First-principles data

crystal; symmetry; functional; elastic constant C44 [GPa]; Poisson's ratio (Hill average); longitudinal speed of sound in a polycrystal [km/s]; transverse speed of sound in a polycrystal [km/s]; elastic Debye temperature [K]; expt.
RuCuAl2; P4/mmm; MACE-MPA-0 (machine-learned potential); 88.75; 0.265; 6.441; 3.645; 507.9; -
L12 LuPt3; -; PBEsol; 119.2; 0.303; 4.188; 2.225; 291.9; -
akimotoite (magnesium metasilicate); R-3, rhombohedral; PET-OMAD-S (machine-learned potential); 103.2; 0.238; 9.815; 5.754; 918.2; C44 = 106 GPa (ilmenite structure, 298 K), Poisson's ratio = 0.24 (akimotoite), longitudinal speed of sound = 10.1 km/s (ilmenite, 298 K, isotropic average from elastic moduli), transverse speed of sound = 5.89 km/s (ilmenite, 298 K, isotropic average from elastic moduli), Debye temperature = 943 K (ilmenite, 298 K, from elastic constants, from room-temperature elastic moduli)
TaVN; P4/nmm, tetragonal; PET-OMAD-S (machine-learned potential); 129.5; 0.260; 6.283; 3.580; 527.3; -